Simulation summary

At the r²SCAN+rVV10 level, one H2O molecule in a-SiO₂ (at one cell's bottleneck, in a ring of 8 Si and 8 O atoms, centred 2.16 Å from the nearest atom of the undisturbed glass, closest contact H to O 2.00 Å, at the transition state) (remark: a learned potential made the glass) shows a harmonic wavenumber of the guest with the glass held still (7th highest mode) of 270 cm-1 and a harmonic wavenumber of the guest with the glass held still (8th highest mode) of 190 cm-1.
At the ωB97X-D3(BJ) level, gaseous InH3(NHMe2)⁺ (doublet, in loosely held pieces, cation of: (dimethylamine)trihydridoindium) shows a Hirshfeld charge on the In atom of 0.44 e and a Hirshfeld spin population on the In atom of 0.74.
At the rev-vdW-DF2 on r²SCAN+rVV10 geometries level, one H2 molecule in amorphous SiOCN with 11% H (modelled as Si40O40N18C10H14) (at one cell's bottleneck, in a ring of 8 Si, 1 C, 2 N and 5 O atoms, centred 2.15 Å from the nearest atom of the undisturbed glass, closest contact H to H 2.09 Å) (remark: not checked against measurements; the glass is a bond-switching model; the top is approximate, as no saddle converged) shows a barrier to permeation (highest point of the easiest path through the glass, relative to the free gas) of 0.08 eV and a barrier to diffusion (highest point of the easiest path through the glass, relative to the lowest site) of 0.23 eV.
At the LAK + Boltzmann transport with a constant mean free path level, PdMg₂Sr (Cmcm, No. 63) (r2SCAN structure, axes a < c < b) (remark: the same calculation in r2SCAN missed its lab check; so anisotropic that a polycrystal's value can lie far from the mean) shows an apparent carrier density from the size of the mean Hall coefficient at 295 K of 5.07 ×10²² cm⁻³ and a Hall mobility at 295 K per nm of mean free path of 0.795 cm²/(V s).
According to B2GP-PLYP-D3(BJ)//ωB97X-D3(BJ), gaseous TiCl3(NHMe) (name: trichloro(methylamido)titanium) (remark: not checked against measurements) has a vertical ionization energy of 9.86 eV, a vertical electron affinity of 1.39 eV, an adiabatic electron affinity of 1.93 eV and an anion vertical detachment energy of 2.28 eV.
At the RPBE on rescaled r²SCAN geometries level, a free-standing [100] NW (diameter 0.44 nm) of W (Im3̄m, No. 229) (3 atoms per repeat, 300 K, current along the wire) (remark: not checked against measurements; another spin state competes) shows a ballistic conductance of 3.42 G₀, a ballistic conductance per cross-sectional area of 1.73 ×10¹⁵ S/m², a ratio to the bulk's ballistic conductance per area of 1.92, a ratio to the bulk's conductivity (at the same constant relaxation time) of 0.855 and a share of the ballistic conductance in the majority spin channel of 44 %.
At the r2SCAN meta-GGA level, the Σ37 (610)[001] symmetric tilt grain boundary in fcc Al shows a radius of the largest interstitial hole, to the nearest nucleus of 2.31 Å.
At the scalar-relativistic MP2 level, an isolated pair of neutral S and I atoms (lowest electronic state found, spin-unrestricted) (remark: unlike r2SCAN's) shows a net number of unpaired spins (0.9 Å apart) of 1.
At the HSE06 ΔSCF on r²SCAN+rVV10 geometries level, a Cl atom (bonded to B, and to Al of the surface; one of 2 alike) of intact adsorbed BCl3 on bare α-Al2O3(0001) (coverage 0.73 per nm²) (remark: not checked against measurements; at best metastable, as a reacted form is lower; a bond of the surface opens) shows a core-level Cl 2p3/2 binding-energy shift (relative to Cl bonded to B in gaseous BCl3) of -1.30 eV.
At the detailed balance with unit sticking on r²SCAN+rVV10//rev-vdW-DF2 level, AlH₂F adsorbed on the (100) facet of RuAl with Al as the terminating layer (remark: the same calculation in rev-vdW-DF2 missed its lab check on binding energies) shows a log10 of the desorption rate constant in s⁻¹ (200 °C) of -10.0, a log10 of the desorption rate constant in s⁻¹ (300 °C) of -5.2 and a log10 of the desorption rate constant in s⁻¹ (400 °C) of -1.9.
At the harmonic transition-state theory on rev-vdW-DF2 level, the reaction Mo(N(CH3)2)4* + O* → Mo(CH3NCH2)(N(CH3)2)3* + OH* on Mo(321) (remark: this method missed its lab check on barriers) shows a log10 of the forward rate constant in s⁻¹ (200 °C, per site at unit coverages) of 4.0, a log10 of the forward rate constant in s⁻¹ (300 °C, per site at unit coverages) of 5.7, a log10 of the forward rate constant in s⁻¹ (400 °C, per site at unit coverages) of 6.9 and a log10 of the backward rate constant in s⁻¹ (300 °C, per site at unit coverages) of 4.9.
At the CCSD(T)//ωB97X-D3(BJ) level, the reaction SrH₂(g) + e⁻ → SrH⁺(g) + H(g) + 2e⁻ (remark: not checked against measurements) shows a thermochemical threshold energy at 0 K of 7.66 eV.
At the HSE06 on r²SCAN geometries level, a Zn atom (bonded to 3 O and 1 H; to 4 O without the defect; 1.88 Å from the defect) at an O vacancy holding one H (charge +1; as H on metal; the missing O was bonded to 2 In and 2 Zn; nearest metals In at 2.0 Å, Zn at 2.2 Å, Zn at 2.2 Å, In at 2.6 Å and Zn at 3.2 Å) in amorphous InGaZnO₄ (remark: such values missed their lab check; a learned potential made the glass) shows a quadrupole coupling C_Q of ⁶⁷Zn of 32.0 MHz.
According to r2SCAN meta-GGA, Cu on Hf's site in monoclinic HfO2 (P21/c) has a distance from the Cu atom to its nearest neighbour, O (charge +3) of 1.79 Å, a displacement of the Cu atom from the lattice site (charge +3) of 0.87 Å, a distance from the Cu atom to its nearest neighbour, O (charge +2) of 1.80 Å, a displacement of the Cu atom from the lattice site (charge +2) of 0.68 Å, a distance from the Cu atom to its nearest neighbour, O (charge +1) of 1.81 Å and a displacement of the Cu atom from the lattice site (charge +1) of 0.67 Å.
At the DFT (PBEsol) level, perovskite SrCeO3 (stress-free, space group Pnma) (remark: not checked against measurements) shows a lowest zone-center optical phonon (20-atom cell, no LO-TO splitting) of 72 cm-1 and a highest zone-center optical phonon (20-atom cell, no LO-TO splitting) of 646 cm-1.
According to DD-PBE0, substitutional Cl at the O site in a-InGaZnO with In:Ga:Zn = 2:1:1 (at an O site originally bonded to Zn at 1.94 Å, In at 2.12 Å, In at 2.14 Å, In at 2.19 Å, Fermi level at the conduction band minimum, against ½Cl2 and ½O2) (remark: a learned potential made the glass; not checked against measurements; one site in one model; includes a lasting rearrangement of the glass) has a formation energy (charge +1) of 2.37 eV and a formation energy (charge -1) of 2.69 eV.
According to LAK + defect scattering theory, a zinc substitutional on titanium in TiSi₂ (Fddd, No. 70) (with a the shortest axis and c the longest) (remark: not checked against measurements) has a residual resistivity in the dilute limit (averaged over directions) of 34.8 μΩ cm per at.%.
At the PBE0-D3(BJ)//ωB97X-D3(BJ) level, gaseous TiH(NHMe)3 (name: hydridotris(methylamido)titanium) (remark: not checked against measurements) shows a vertical ionization energy of 8.32 eV, an adiabatic ionization energy (the cation is rearranged) of 6.17 eV, an adiabatic electron affinity of 0.31 eV and an anion vertical detachment energy of 0.87 eV.
According to r²SCAN+rVV10, tricarbonyl(2,3-dimethylbutadiene)ruthenium adsorbed on a full inhibitor layer of bis(dimethylamino)dimethylsilane (bound by SiMe2(NMe2)2 → SiC4H12N* + C2H6N*; 1.1 per nm²), less one molecule per cell, on bare TiN(100) (1.78 nm² cell) has a shortest distance from the molecule's O to the surface's Ti of 2.14 Å, a shortest distance from the molecule's C to the surface's Ti of 2.13 Å, a height of the precursor's Ru above the undisturbed layer's top heavy atom of 0.4 Å and a net Bader charge of the adsorbed molecule of -1.23 e.
At the r2SCAN meta-GGA level, an O atom (bonded to 2 In and 2 Zn; to 1 In and 2 Zn without the defect; 2.62 Å from the defect) at interstitial H (charge -1; as H on metal; nearest metals In at 1.8 Å, Zn at 2.3 Å, Zn at 2.6 Å, Zn at 2.7 Å and In at 3.2 Å) in amorphous In-Zn oxide (In:Zn = 1:1) (remark: such values missed their lab check; a learned potential made the glass; usually not the lowest form at this charge) shows a quadrupole coupling C_Q of ¹⁷O of 1.81 MHz and a field-gradient asymmetry η of 0.14.
At the optB88-vdW//rev-vdW-DF2 level, the reaction SiF2* → SiF* + F* on Si/Ti-terminated Ti5Si3(0001) (remark: the same calculation in rev-vdW-DF2 missed its lab check; the program warned about an electronic state; the barrier may be too low, as DFT didn't follow the whole path) shows an activation barrier from the adsorbed reactant of 0.55 eV and an energy of the transition state relative to the gas-phase reactant of -2.11 eV.
At the scalar-relativistic r²SCAN level, an isolated neutral Be–Kr atom pair (lowest electronic state found, positive if the Kr end is positive) shows a dipole moment (1.4 Å apart) of 6.39 D, a dipole moment (1.5 Å apart) of 6.40 D, a dipole moment (1.6 Å apart) of 6.32 D, a dipole moment (1.8 Å apart) of 5.84 D, a dipole moment (2 Å apart) of 4.99 D and a dipole moment (2.2 Å apart) of 3.98 D.
According to B2GP-PLYP-D3(BJ)//ωB97X-D3(BJ), formation of rearranged OAc⁺ from Sn(OAc) by electron impact in the gas phase (other products: Sn + 2e⁻) (remark: not checked against measurements; an atom's spin-orbit lowering may be too small) has a thermochemical threshold energy at 0 K of 11.67 eV.
At the transition-state theory on r²SCAN+rVV10 level, the reaction Mo(CO)6 → MoC6O6(NH2)* (in which the surface's Si-N bond parts, with what it took from the surface in brackets) on amorphous Si₃N₄ surface with 4.3 NH₂ nm⁻² and 4.3 NH nm⁻² (1.16 nm² cell, gas at 10 Pa) (remark: this method missed its lab check on sticking probabilities; its edge-sharing tetrahedra may be unusually reactive; one patch of a glass that a learned potential made; the product can fall back, so it assumes a further step that takes 1 s; the slab has a lower form; with estimated vibrations) shows a log10 of the net rate per site in s⁻¹, ignoring competing reactions (150 °C) of -13.0, a log10 of the net rate per site in s⁻¹, ignoring competing reactions (250 °C) of -10.6, a log10 of the net rate per site in s⁻¹, ignoring competing reactions (350 °C) of -9.1 and a log10 of the net rate per site in s⁻¹, ignoring competing reactions (450 °C) of -9.4.